Simulation summary

## TaGe9 (P-31m, #162)
r2SCAN results
magnetic moment: 0.00 μB/atom

## Co5Si3 (Cmmm, #65)
r2SCAN results
magnetic moment: 0.00 μB/atom

## Os2FeSc (Fm-3m, #225)
r2SCAN results
magnetic moment: 0.00 μB/atom

## AuFeF6 (R32, #155)
r2SCAN+rVV10 results
magnetic moment: 0.00 μB/atom

## Be3Ni4Co4Mn2Sr2Si3As4 (I4/mmm, #139)
r2SCAN results
magnetic moment: 0.00 μB/atom

## NbBi3O5 (P21/c, #14)
r2SCAN+rVV10 results
magnetic moment: 0.00 μB/atom

## ZrO2 (I4/m)
r2SCAN results
magnetic moment: 0.00 μB/atom

## Pb3CdZn2O6(OH)6 (P21/c)
r2SCAN+rVV10 results
magnetic moment: 0.00 μB/atom